Ba5NiPd3Cu (Cmc21) by r2SCAN -> E_f -0.3 eV/atom
rutile GeO2 (P42/mnm) by r2SCAN -> E_f -1.8 eV/atom; vs experiment: formation enthalpy -580.2 kJ/mol (crII, 298.15 K)
Sr3NiCu2 (C2/m, #12) by r2SCAN -> E_f -0.1 eV/atom
Ti3Cu2Ge3 (P63/mcm, #193) by r2SCAN -> E_f -0.3 eV/atom
Ir5In2GeB2 (P4/mbm) by r2SCAN -> E_f -0.2 eV/atom
ZrTa4B10 (P6/mmm, #191) by r2SCAN -> E_f -0.8 eV/atom
LiPtInPb (F-43m) by r²SCAN+rVV10 -> E_f -0.4 eV/atom
Tl2O2(CO3) (Cmcm, #63) by r²SCAN+rVV10 -> E_f -1.0 eV/atom
Na2ZrS3 (C2/m, #12) by r²SCAN+rVV10 -> E_f -1.7 eV/atom
TlZn2TaO6 (R3, #146) by r²SCAN+rVV10 -> E_f -1.9 eV/atom
LaThIr2 (Pmmn) by PBE -> E_f -0.8 eV/atom
TlMnSbO6 (P312, #149) by r²SCAN+U -> E_f -1.5 eV/atom
NaCaLaCl6 (P3) by r2SCAN -> E_f -2.6 eV/atom
TbScAl4 (R-3m, #166) by r2SCAN -> E_f -0.6 eV/atom
Mn3GaC (Pm-3m, #221) by r2SCAN -> E_f -0.2 eV/atom
ordered Cs0.5Li1.5Pt3 (P-62m, #189) by r2SCAN -> E_f -0.5 eV/atom
LiAc2Ir3 (R-3m, #166) by PBE -> E_f -0.4 eV/atom
ScAlO3 (scandium aluminate) (R-3, #148) by r²SCAN+rVV10 -> E_f -3.6 eV/atom
CsCuCl2 (R-3m, #166), NM calculation by r²SCAN+rVV10 -> E_f -1.4 eV/atom
half-Heusler LaPtBi (F-43m) by r²SCAN+rVV10 -> E_f -1.1 eV/atom
La3Co4Ge2Si2 (I4/mmm, #139) by r2SCAN -> E_f -0.6 eV/atom
BaLaAl4 (F-43m, #216) by r2SCAN -> E_f -0.4 eV/atom
Ba3Pb5 (Cmcm) by PBE -> E_f -0.5 eV/atom
CsRh2AsP (I4mm, #107) by PBE -> E_f -0.7 eV/atom